Computed values

Q: What does HSE06 ΔSCF on r2SCAN+rVV10 geometries give for a surface Hf atom (bonded to 6 O, and to Cl of the adsorbate; 1.8 Å below the adsorbate-free surface's top heavy atom; one of 2 alike) beside intact adsorbed SiCl4 on hydroxyl-covered monoclinic HfO$_{2}$(-111) with OH densities of 2.3 nm⁻² (terminal) and 2.3 nm⁻² (bridging) (coverage 0.76 × 10¹⁴ cm⁻²) (remark: its lab check passed, but had no case like this; at best metastable, as a reacted form is lower; less sure for a transition metal in a compound)?
A: The hafnium 4f7/2 core-electron binding energy shift (ΔCEBE) from the same level in the substrate is 0.07 eV.

Q: What does RPBE ΔSCF on r2SCAN+rVV10 geometries give for a Hf atom (bonded to 12 C) of gaseous bis(cyclopentadienyl)dimethylhafnium (HfCp2Me2) (isolated, in vacuum) (remark: its lab check passed, but lacked some of these elements; less sure for a transition metal in a compound)?
A: The shift in Hf 4f7/2 core ionisation energy relative to hafnium attached to 4 Cl in HfCl$_{4}$ gas is -3.13 eV.

Task: estimate the PBEsol ΔSCF on r2SCAN+rVV10 geometries result for a Hf atom (in C11H13Hf; bonded to 11 C, and to O of the surface) of reacted HfCp2Me2 (split into C11H13Hf (on O) and CH3 (on Si)) on dried amorphous SiO2, with strained, exposed Si and 1.4 free OH per nm² (coverage 0.69 per nm²) (remark: not checked against measurements; one small patch, and a learned potential made the glass; the surface is metastable, as it has a lower form; other products may be lower; less sure for a transition metal in a compound).
Answer: core-level Hf 4f7/2 binding-energy shift (relative to Hf bonded to 12 C in gaseous HfCp2Me2) 0.35 eV

Task: estimate the r2SCAN ΔSCF on r2SCAN+rVV10 geometries result for a Hf atom (bonded to 4 O, and to 3 O of the surface) of intact adsorbed Hf(OMe)4 on amorphous Al$_{2}$O$_{3}$ with a surface OH density of 7.2 nm⁻² (coverage 0.90 × 10¹⁴ cm⁻²) (remark: not checked against measurements; one small patch, and a learned potential made the glass; the surface is metastable, as it has a lower form; partly dissociated, with a bond stretched by over 18%; a bond of the surface opens; less sure for a transition metal in a compound).
Answer: core-level Hf 4f7/2 binding-energy shift (relative to Hf bonded to 4 O in gaseous Hf(OMe)4) 0.17 eV, initial-state part of the Hf 4f7/2 shift (relative to Hf bonded to 4 O in gaseous Hf(OMe)4) 1.22 eV and final-state (screening) part of the Hf 4f7/2 shift (relative to Hf bonded to 4 O in gaseous Hf(OMe)4) -1.05 eV